Task: estimate the DFT (r2SCAN) result for Dy2CuO4 (space group No. 139).
Answer: total magnetic moment per atom 1.4 Bohr magnetons per atom

Q: What does hybrid DFT (HSE06) give for MoO2 (space group Pa-3) (on the lattice of RuO2)?
A: The total magnetic moment per atom is 0.7 Bohr magnetons per atom.